We ran PET-OMat-S (machine-learned potential) on KAs4O6I [P6/mmm, no. 191] (under biaxial strain of +0.5% in the (0001) plane) and found that its energy difference ΔE with respect to the unstrained lattice is 0.507 meV/atom and its avg. in-plane stress (+ = tension) is 0.811 GPa. When 4H-SiC [P63mc] (-2.4% biaxial strain in the (0001) plane, other dimensions held) is calculated with PET-OMat-S+D3(BJ) (machine-learned potential), the energy difference ΔE with respect to the unstrained lattice is 23.87 meV/atom and the avg. in-plane stress (+ = tension) is -16.24 GPa. When Mg3ZnO4 (magnesium zinc oxide) [Pm-3m, no. 221] (under biaxial strain of -1.6% in the (001) plane) is calculated with SCAN, the energy difference ΔE with respect to the unstrained lattice is 5.648 meV/atom and the avg. in-plane stress (+ = tension) is -6.011 GPa. We ran DFT (PBE) on Zn2SSe [P-4m2] (+2.4% biaxial strain in the (110) plane) and found that its energy difference ΔE with respect to the unstrained lattice is 5.538 meV/atom and its avg. in-plane stress (+ = tension) is 1.808 GPa. When HfZrO4 (hafnium zirconium oxide) [Pmmn, no. 59] (uniaxially strained by +1.6% along [001]) is calculated with PET-OMat-S (machine-learned potential), the energy difference ΔE with respect to the unstrained lattice is 2.208 meV/atom and the uniaxial stress (+ tensile, − compressive) is 3.734 GPa. When SnGe3S2Se2 [Pm, no. 6] (under biaxial strain of +1.6% in the (001) plane) is calculated with rVV10, the energy difference ΔE with respect to the unstrained lattice is 3.148 meV/atom and the avg. in-plane stress (+ = tension) is 1.217 GPa. We ran GFN1-xTB (tight binding) on wurtzite InAs (+3% equibiaxial strain in (0001), other strain components zero) and found that its energy difference ΔE with respect to the unstrained lattice is 17.36 meV/atom and its avg. in-plane stress (+ = tension) is 3.086 GPa. We ran MACE-MPA-0 (machine-learned potential) on Ca2In2O5 (calcium indium oxide) [Ima2, no. 46] (under biaxial strain of -0.5% in the (001) plane) and found that its energy difference ΔE with respect to the unstrained lattice is 0.466 meV/atom and its avg. in-plane stress (+ = tension) is -1.023 GPa. When CaCo2O4 (calcium cobalt oxide) [Pnma, no. 62] (ε = +1% along [100], all other strain components zero) is calculated with DFT (PBEsol), the energy difference ΔE with respect to the unstrained lattice is 0.834 meV/atom and the uniaxial stress (+ tensile, − compressive) is 3.317 GPa. We ran DFT (PBE) on HfZr2O6 [C2] (-2% uniaxial strain along [001]) and found that its energy difference ΔE with respect to the unstrained lattice is 1.105 meV/atom and its uniaxial stress (+ tensile, − compressive) is -0.659 GPa. When Co4Ni4Si3Ge [Pm, no. 6] (ε = +2% along [010], all other strain components zero) is calculated with GFN1-xTB (tight binding), the energy difference ΔE with respect to the unstrained lattice is 3.153 meV/atom and the uniaxial stress (+ tensile, − compressive) is 3.324 GPa. When B20 NiSi [P213, no. 198] (ε = +2% along [001], all other strain components zero) is calculated with PET-OMat-S (machine-learned potential), the energy difference ΔE with respect to the unstrained lattice is 3.032 meV/atom and the uniaxial stress (+ tensile, − compressive) is 4.063 GPa. When anatase (TiO2) (+2% equibiaxial strain in (001), other strain components zero) is calculated with PET-OMat-S (machine-learned potential), the energy difference ΔE with respect to the unstrained lattice is 12.95 meV/atom and the avg. in-plane stress (+ = tension) is 8.368 GPa. We ran DFT (PBEsol) on MoW2N3 [P-62c] (+2% biaxial strain in the (11-20) plane) (remark: doubtful) and found that its energy difference ΔE with respect to the unstrained lattice is 12.18 meV/atom. When RuNiGe4 (ruthenium nickel germanide) [R-3m, no. 166] (under biaxial strain of +1% in the (10-10) plane) is calculated with PET-OMAD-S (machine-learned potential), the energy difference ΔE with respect to the unstrained lattice is 0.973 meV/atom and the avg. in-plane stress (+ = tension) is 1.022 GPa. We ran SevenNet-l3i5 (machine-learned potential) on SnGe3Si2N8 [Pm, no. 6] (under biaxial strain of +3.6% in the (001) plane) and found that its energy difference ΔE with respect to the unstrained lattice is 25.12 meV/atom and its avg. in-plane stress (+ = tension) is 8.358 GPa. When zinc-blende AlAs [F-43m] (+2.4% uniaxial strain along [001], other dimensions held) is calculated with CHGNet 0.3.0 (machine-learned potential), the energy difference ΔE with respect to the unstrained lattice is 2.840 meV/atom and the uniaxial stress (+ tensile, − compressive) is 1.670 GPa. We ran PET-OMat-S (machine-learned potential) on Fe2CoNi [P4mm] (+4.5% uniaxial strain along [110], other dimensions held) and found that its energy difference ΔE with respect to the unstrained lattice is 21.07 meV/atom and its uniaxial stress (+ tensile, − compressive) is 12.69 GPa. We ran MACE-MPA-0 (machine-learned potential) on Ge2Sb2Te5 [Cm, no. 8] (uniaxially strained by +1% along [001]) and found that its energy difference ΔE with respect to the unstrained lattice is 0.402 meV/atom and its uniaxial stress (+ tensile, − compressive) is 0.390 GPa. We ran PBE+D3(BJ) on Ta4S3Se5 [Pm, no. 6] (under biaxial strain of +1% in the (001) plane) and found that its energy difference ΔE with respect to the unstrained lattice is 2.489 meV/atom and its avg. in-plane stress (+ = tension) is 2.201 GPa. When zinc-blende CdTe [F-43m] (+0.75% biaxial strain in the (001) plane) is calculated with DFT (PBEsol), the energy difference ΔE with respect to the unstrained lattice is 0.484 meV/atom and the avg. in-plane stress (+ = tension) is 0.299 GPa. When In4Al2P3Sb3 [Cm, no. 8] (under biaxial strain of +1.5% in the (001) plane) is calculated with DFT (PBEsol), the energy difference ΔE with respect to the unstrained lattice is 4.197 meV/atom and the avg. in-plane stress (+ = tension) is 1.588 GPa. When In3GaN4 [P3m1] (+2% biaxial strain in the (0001) plane, other dimensions held) is calculated with DFT (PBE), the energy difference ΔE with respect to the unstrained lattice is 10.32 meV/atom and the avg. in-plane stress (+ = tension) is 5.476 GPa. We ran PBEsol+U on LiLaV2O7 (lithium lanthanum vanadium oxide) [I-4m2, no. 119] (uniaxially strained by +1% along [110]) and found that its energy difference ΔE with respect to the unstrained lattice is 0.719 meV/atom and its uniaxial stress (+ tensile, − compressive) is 1.998 GPa.